{"formula": "interstitial carbon near the interface of SiO2 on Si3N4", "case": "1.3 Å into the amorphous SiO2 from interface 2, bonded to 1 N + 1 O + 1 Si at charge +2, bonded to 1 O + 2 Si at charge -2", "xc": "HISS", "remark": "one site in one model; the defect moves or rebonds away from this site; its depth differs with its charge; the same calculation in HSE06 missed its lab check", "transition level above valence band of amorphous Si3N4 (+2/0) [eV]": 0.32}